Calculated properties

Within LC-ωPBE-D3(BJ)/SMD//B3LYP-D4, water-induced Al–N bond scission in aqueous Al(NH2)2(NH3)-NHAl(NH2)2(NH3) (a molecular model of AlN) (extra explicit H2O: 3, medium: pure water, reaction: hydrolysis) (remark: this method missed its lab check; the change with temperature is unreliable; the metal has fewer neighbors than in many solids, so may react far more easily than its film; the metal may hold too few waters; ωB97M-V's barriers on metals are below measured ones; forms with a further bridge, which can be much lower, were left out) is found to have a log10 of the Eyring rate per bond in s⁻¹ (80 °C, in pure water) of 7.6 and a log10 of the Eyring rate per bond in s⁻¹ (160 °C, in pure water) of 8.7.

Within LC-ωPBE-D3(BJ)/SMD//B3LYP-D4, the aqueous hydrolysis of the germanium model compound GeH2(GeH3)-GeH3 at the Ge-Ge bond (1 extra explicit H2O, pure water with no added etchant, direct, adduct-free) (remark: this method missed its lab check; the change with temperature is unreliable; a lower path may exist; ωB97M-V's barriers for Ge and SiGe are far above those from measured etch rates) is found to have a log10 of the Eyring rate per bond in s⁻¹ (80 °C, in pure water) of -19.1 and a log10 of the Eyring rate per bond in s⁻¹ (160 °C, in pure water) of -14.3.

aqueous-phase F⁻-induced B–O cleavage of the borosilicate glass model B(OH)2–OSi(OH)3 (no further explicit solvent waters, etchant at 1 M, associative pathway) was studied in DLPNO-CCSD(T)/CBS//B3LYP-D4 plus ωB97M-V/SMD solvation (remark: this method missed its lab check; the change with temperature is unreliable; with so few waters the barrier may be far off), where its log10 of the Eyring rate per bond in s⁻¹ (80 °C, 1 mol/L of etchant) equals 0.6.

the cleavage by HF with H3PO4 of the Si–O bond of Si(NH2)3–OSiH3, a silicon oxynitride cluster, in aqueous medium (with 3 extra water molecules treated explicitly, 1 mol L⁻¹ preassembled etchant, via an associative pathway) was studied in ωB97M-V/C-PCM//B3LYP-D4 (remark: this method missed its lab check; the change with temperature is unreliable; probably overstates the barrier, as another protonated group would leave first; a deeper minimum may come first, from which it would be higher), where its log10 of the Eyring rate per bond in s⁻¹ (80 °C, 1 mol/L of preassociated etchant) equals -2.4 and its log10 of the Eyring rate per bond in s⁻¹ (160 °C, 1 mol/L of preassociated etchant) equals 0.4.

Within PBE0-D3(BJ)/SMD//B3LYP-D4, oxidation by aqueous HO2⁻ of the Ge–Ge bond in germanium modeled as a GeH2(GeH3)–GeH3 cluster (1 extra explicit H2O, 1 M etchant, one-step oxidation) (remark: this method missed its lab check; the change with temperature is unreliable; with so few waters the barrier may be far off; ωB97M-V's barriers for Ge and SiGe are far above those from measured etch rates) is found to have a log10 of the Eyring rate per bond in s⁻¹ (80 °C, 1 mol/L of etchant) of -3.0.

hydrolysis of Si(C2H5)(CH3)2-OSiH3 at the Si-O bond by H2O with H3PO4 as helper, in water (cluster model of a silylated oxide or low-k film) (reactants plus 3 explicit H2O, etchant conc. 1 M, direct non-adduct route) was studied in r2SCAN-D4/SMD//B3LYP-D4 (remark: this method missed its lab check; the change with temperature is unreliable), where its log10 of the Eyring rate per bond in s⁻¹ (80 °C, 1 mol/L of etchant) equals -3.8 and its log10 of the Eyring rate per bond in s⁻¹ (160 °C, 1 mol/L of etchant) equals -2.6.

Within r2SCAN-D4/SMD//B3LYP-D4, the reaction Sn(CH3)2(OH)-OSn(OH)2CH3 + H3PO4 (aqueous Sn–O cleavage, tin-oxo resist cluster model) (explicit solvation by 3 further H2O, 1 mol dm⁻³ etchant, mechanism in which the metal first coordinates the new ligand) (remark: this method missed its lab check; the change with temperature is unreliable; rough, as its top isn't a saddle; the metal has fewer neighbors than in many solids, so may react far more easily than its film; the metal may hold too few waters; ωB97M-V's barriers on metals are below measured ones; forms with a further bridge, which can be much lower, were left out) is found to have a log10 of the Eyring rate per bond in s⁻¹ (80 °C, 1 mol/L of etchant) of 8.7 and a log10 of the Eyring rate per bond in s⁻¹ (160 °C, 1 mol/L of etchant) of 9.4.

HF attack on a TaO(OH)2-OTaO(OH)2 cluster representing Ta2O5 with Ta–O bond rupture in aqueous medium (explicit solvation by 2 further H2O, 1 mol dm⁻³ etchant, mechanism in which the metal first coordinates the new ligand) was studied in ωB97M-V/C-PCM//B3LYP-D4 (remark: this method missed its lab check; the change with temperature is unreliable; the vibrations don't confirm a saddle; the metal has fewer neighbors than in many solids, so may react far more easily than its film; the metal may hold too few waters; ωB97M-V's barriers on metals are below measured ones; forms with a further bridge, which can be much lower, were left out), where its log10 of the Eyring rate per bond in s⁻¹ (80 °C, 1 mol/L of etchant) equals 1.3.

Within ωB97M-V/C-PCM//B3LYP-D4, aqueous oxidation of a corner SiF-Si linkage in an H-terminated 10-atom Si cluster that represents the (111) surface, by H2O2 in the presence of HF (+3 explicit H2O, [preassociated etchant] = 1 M, stepwise oxidation) (remark: this method missed its lab check; the change with temperature is unreliable) is found to have a log10 of the Eyring rate per bond in s⁻¹ (80 °C, 1 mol/L of preassociated etchant) of -3.5.

Within ωB97M-V/C-PCM//B3LYP-D4, the aqueous cleavage of the Si-O bond of Si(OH)F2-OSiH3 (a cluster model of SiO2) by H3PO4 (1 further explicit water, etchant at 1 mol/L, associative path) (remark: this method missed its lab check; the change with temperature is unreliable) is found to have a log10 of the Eyring rate per bond in s⁻¹ (80 °C, 1 mol/L of etchant) of 2.5 and a log10 of the Eyring rate per bond in s⁻¹ (160 °C, 1 mol/L of etchant) of 2.7.

Within ωB97M-V/C-PCM//B3LYP-D4, HBr attack on an AlCl2(H2O)-NH2 cluster representing AlN with Al–N bond rupture in aqueous medium (explicit solvation by 3 extra waters, 1 molar etchant in preassociated form, bond from metal to entering group formed first) (remark: this method missed its lab check; the change with temperature is unreliable; the metal has fewer neighbors than in many solids, so may react far more easily than its film; the metal may hold too few waters; ωB97M-V's barriers on metals are below measured ones) is found to have a log10 of the Eyring rate per bond in s⁻¹ (80 °C, 1 mol/L of preassociated etchant) of -0.9.

the aqueous cleavage of the Si-O bond of Si(OH)3-OPO(OH)2 (a cluster model of phosphosilicate glass) by HF with H3PO4 (3 further explicit waters, etchant at 1 mol/L, its parts already together, associative path) was studied in LC-ωPBE-D3(BJ)/SMD//B3LYP-D4 (remark: this method missed its lab check; the change with temperature is unreliable), where its log10 of the Eyring rate per bond in s⁻¹ (80 °C, 1 mol/L of preassociated etchant) equals 5.9 and its log10 of the Eyring rate per bond in s⁻¹ (160 °C, 1 mol/L of preassociated etchant) equals 4.8.

Within LC-ωPBE-D3(BJ)/SMD//B3LYP-D4, the aqueous cleavage of the Si-O bond of SiF-O at a corner of the cube Si8O12, whose other corners bear H (a cluster model of SiO2) by water (helped by H3PO4) (explicit solvation by 3 further H2O, 1 mol dm⁻³ etchant, by an associative mechanism) (remark: this method missed its lab check; the change with temperature is unreliable) is found to have a log10 of the Eyring rate per bond in s⁻¹ (80 °C, 1 mol/L of etchant) of 1.0 and a log10 of the Eyring rate per bond in s⁻¹ (160 °C, 1 mol/L of etchant) of 1.0.

the aqueous cleavage of the Ti-O bond of Ti(OH)F2-OTi(OH)3 (a cluster model of TiO2) by HF (3 further explicit waters, etchant at 1 mol/L, a path on which the metal first binds the new group) was studied in ωB97M-V/C-PCM//B3LYP-D4 (remark: this method missed its lab check; the change with temperature is unreliable; rough, as its top isn't a saddle; the metal has fewer neighbors than in many solids, so may react far more easily than its film; the metal may hold too few waters; ωB97M-V's barriers on metals are below measured ones; forms with a further bridge, which can be much lower, were left out), where its log10 of the Eyring rate per bond in s⁻¹ (80 °C, 1 mol/L of etchant) equals 0.7.

Within ωB97M-V/C-PCM//B3LYP-D4, HCl attack on a TiF3-OTi(OH)3 cluster representing TiO2 with Ti–O bond rupture in aqueous medium (explicit solvation by 3 extra waters, 1 molar etchant in preassociated form, bond from metal to entering group formed first) (remark: this method missed its lab check; the change with temperature is unreliable; the metal has fewer neighbors than in many solids, so may react far more easily than its film; the metal may hold too few waters; ωB97M-V's barriers on metals are below measured ones; forms with a further bridge, which can be much lower, were left out) is found to have a log10 of the Eyring rate per bond in s⁻¹ (80 °C, 1 mol/L of preassociated etchant) of 3.1.

HBr attack on a Cd(OH)(H2O)2-SeH cluster representing CdSe with Cd–Se bond rupture in aqueous medium (explicit solvation by 3 extra waters, 1 molar etchant in preassociated form, bond from metal to entering group formed first) was studied in ωB97M-V/C-PCM//B3LYP-D4 (remark: this method missed its lab check; the change with temperature is unreliable; the metal has fewer neighbors than in many solids, so may react far more easily than its film; the metal may hold too few waters; ωB97M-V's barriers on metals are below measured ones), where its log10 of the Eyring rate per bond in s⁻¹ (80 °C, 1 mol/L of preassociated etchant) equals 5.3.